Q: What does PBEsol give for YLa (space group P6_3/mmc, #194)?
A: The resistivity at 300 K of a square wire 8 nm wide is 84.0 μΩ cm.

Task: estimate the r2SCAN result for MoBiK5O4 (space group P-42m, #111).
Answer: formation energy -1.59 eV per atom